AM05 gives delta′-dititanium nitride(100) (8.2 Å slab) (remark: doubtful: it includes the strain energy of another functional's geometry) a surface energy of 2.14 J/m2.
r2SCAN predicts that Si3C2Ge (P3m1) has a density of states within about 0.4 eV of the Fermi level of 0.172 states/eV per atom.
As measured, bulk SnAg3 (Pmmn) has a band gap of 0 eV (a metal, no gap). LDA gives epsilon-SnAg₃(100) (7.2 Å slab) a calculated band gap of 0.00 eV.
r2SCAN predicts that the (110) surface of Fe4Ni (I4/m) (8.9 Å film) has a net moment of 2.47 μB/atom.
PBE predicts that ordered Mg₀.₅Zn₀.₅O(11-20) (#166) (9.1 Å slab) has an electron affinity of 3.77 eV.
PBEsol predicts that CdMg₂O₃(110) (#139) (6.7 Å slab) has a surface energy of 0.68 J/m2.
PBEsol predicts that Ga₂AlIn₃As₃Sb₃ (#157) has a calculated band gap of 0.00 eV.
PBE gives PdPtFe₂ (#47) (remark: doubtful: it includes the strain energy of another functional's geometry) an energy of formation of -0.15 eV/atom.